Computed values

According to DFT (PBE), a (112̄0)-oriented trigonal Al1 B1 N2 surface (space group P3m1) (film 8.6 angstroms in thickness) has an average nearest-neighbour interatomic distance of 1.597 Å, a slab thickness between the outermost nuclei of 7.468 Å and a minimum interatomic distance of 1.442 Å.